Task: estimate the r2SCAN+rVV10 result for one triplet O2 molecule in amorphous Zr2Al2O7 (remark: not checked against measurements; a learned potential made the glass; the search can miss sites where the gas takes an electron or reacts; in some cells the gas is partly an ion, which semilocal DFT favours, or some of the gas's spin passes to the glass).
Answer: solution energy at the lowest site (from the free gas, negative if bound, median over 5 cells) 0.77 eV and solution energy at the lowest site with zero-point energy (from the free gas, negative if bound, median over 5 cells) 0.82 eV

Task: estimate the r2SCAN on r2SCAN+rVV10 geometries result for one HF molecule in GeS2 with an amorphous structure (remark: not checked against measurements; a learned potential made the glass).
Answer: solution energy at the lowest site (from the free gas, negative if bound, median over 5 cells) -0.36 eV

Q: What does PBE0-D3(BJ) on r2SCAN+rVV10 geometries give for one H2O molecule in amorphous TiSi2O6 (remark: not checked against measurements; a learned potential made the glass)?
A: The solution energy at the lowest site (from the free gas, negative if bound, median over 5 cells) is -1.03 eV.

Task: estimate the rev-vdW-DF2 on r2SCAN+rVV10 geometries result for one N2 molecule in LaAlO3 with an amorphous structure (remark: not checked against measurements; a learned potential made the glass; in some cells counted from a lower form of the glass).
Answer: solution energy at the lowest site (from the free gas, negative if bound, median over 5 cells) 0.69 eV

Q: What does rev-vdW-DF2 on r2SCAN+rVV10 geometries give for one Ne atom in amorphous MgSiO3 (remark: not checked against measurements; a learned potential made the glass; in some cells counted from a lower form of the glass)?
A: The solution energy at the lowest site (from the free gas, negative if bound, median over 5 cells) is 0.07 eV.

Q: What does PBE0-D3(BJ) on r2SCAN+rVV10 geometries give for one Kr atom in MgAl2O4 with an amorphous structure (remark: not checked against measurements; a learned potential made the glass)?
A: The solution energy at the lowest site (from the free gas, negative if bound, median over 5 cells) is 1.97 eV.

Task: estimate the r2SCAN+rVV10 result for one HCl molecule in SiO2 (amorphous, ordinary density, from bond switching) (remark: not checked against measurements; the glass is a bond-switching model).
Answer: solution energy at the lowest site (from the free gas, negative if bound, median over 5 cells) -0.44 eV and solution energy at the lowest site with zero-point energy (from the free gas, negative if bound, median over 5 cells) -0.39 eV

Q: What does r2SCAN+rVV10 give for one H2O molecule in GeO2 with an amorphous structure (remark: not checked against measurements; a learned potential made the glass)?
A: The solution energy at the lowest site (from the free gas, negative if bound, median over 5 cells) is -0.95 eV and the solution energy at the lowest site with zero-point energy (from the free gas, negative if bound, median over 5 cells) is -0.83 eV.

Q: What does r2SCAN+rVV10 give for one triplet O2 molecule in Al2O3 with an amorphous structure (remark: not checked against measurements; a learned potential made the glass; the search can miss sites where the gas takes an electron or reacts)?
A: The solution energy at the lowest site (from the free gas, negative if bound, median over 5 cells) is 0.43 eV and the solution energy at the lowest site with zero-point energy (from the free gas, negative if bound, median over 5 cells) is 0.48 eV.

Task: estimate the PBE0-D3(BJ) on r2SCAN+rVV10 geometries result for one Ne atom in ZnSnO3 with an amorphous structure (remark: not checked against measurements; a learned potential made the glass; in some cells the energy may include a settling of the glass, or a lower site may be missing).
Answer: solution energy at the lowest site (from the free gas, negative if bound, median over 3 cells) 0.65 eV

Task: estimate the r2SCAN+rVV10 result for one N2 molecule in amorphous GeSe2 (remark: not checked against measurements; a learned potential made the glass; in some cells counted from a lower form of the glass).
Answer: solution energy at the lowest site (from the free gas, negative if bound, median over 5 cells) -0.20 eV and solution energy at the lowest site with zero-point energy (from the free gas, negative if bound, median over 5 cells) -0.17 eV

Task: estimate the r2SCAN+rVV10 result for one NH3 molecule in borosilicate glass with four B to 15 Si (modelled as Si30B8O72) (remark: not checked against measurements; the glass is a bond-switching model).
Answer: solution energy at the lowest site (from the free gas, negative if bound, median over 5 cells) -1.07 eV and solution energy at the lowest site with zero-point energy (from the free gas, negative if bound, median over 5 cells) -0.88 eV